Computed values

* (100)-oriented SnSiO4 surface (P-42_1m, no. 113), d_slab = 6.7 Å: LDA (remark: doubtful: it includes the strain energy of another functional's geometry) surface energy per unit area 1.5 J/m2
* (11-20)-oriented CdZnO2 surface (P3m1, no. 156), d_slab = 5.1 Å: MACE-MPA-0 (machine-learned potential) surface energy per unit area 0.7 J/m2
* ZrO2 (zirconia) (Pnma, no. 62), (010) slab, d_slab = 6.8 Å: PBE (remark: doubtful: it includes the strain energy of another functional's geometry) surface energy per unit area 1.3 J/m2; vs lab value: ZrO2 (amorphous): mean surface energy 0.7 J/m² (surface enthalpy, derived from calorimetric data)
* (100)-oriented Sc4InN5 surface (C2/m, no. 12), d_slab = 13.8 Å: r2SCAN+D3(BJ) surface energy per unit area 3.8 J/m2
* stishovite (SiO2) (P42/mnm), (110) surface, 15.0 Å film: r2SCAN (remark: doubtful: it includes the strain energy of another functional's geometry) surface energy per unit area 1.5 J/m2; vs lab value: SiO2 (amorphous): mean surface energy 0.26 J/m² (siloxane (Si-O-Si) surface)
* (11-20)-oriented ScInAlN3 surface (P3m1, no. 156), d_slab = 7.8 Å: PBEsol surface energy per unit area 2.3 J/m2
* Ir2P (diiridium phosphide) (Fm-3m, no. 225), (111) slab, d_slab = 12.9 Å: RPBE (remark: doubtful: it includes the strain energy of another functional's geometry) surface energy per unit area 1.9 J/m2
* PdNiIn3 (P3m1), (11-20) surface, 4.4 Å film: PBEsol surface energy per unit area 1.0 J/m2